DFT results

Crystal	Space group	Method	Average Bader volume of Rh [Å^3]	Average Bader volume of Sb [Å^3]	Average Bader volume of S [Å^3]
RhSbS	Pbca	r2SCAN meta-GGA	16.9	20.7	19.2